unsupported (001) nanosheet comprising 4 cationic layers of orthorhombic Pbcn-Hf0.5Zr0.5O2, indexing cell: 5.0 × 5.7 × 5.2 Å, cation order: alternating Hf/Zr planes, adsorbates: none | r2SCAN+rVV10 (remark: not checked against measurements; it may have no barrier to the lower form; only metastable) | surface energy γ (mean of both faces) 1.92 J m⁻² | relative energy with the bulk monoclinic (P21/c) phase set to zero 976.7 meV per cation | E − E_min (E_min: lowest energy found for this film) 9 meV per cation | unsigned vacuum potential jump ΔV_vac between opposite faces 0.00 eV
freestanding (110)-oriented rutile GeO2 (P42/mnm) film 4 cation layers thick, 2 adsorbed NH3 per face in a 2×1 cell (36 Å²) | r2SCAN+rVV10 (remark: not checked against measurements) | surface energy γ (mean of both faces, relative to the crystal and free NH3 at 0 K) -0.01 J m⁻² | formation energy from bulk rutile (P42/mnm) and free NH3 molecules at 0 K -2.3 meV per cation | total-energy change on adsorption per NH3 added to the pristine slab (negative if stabilizing) -1.599 eV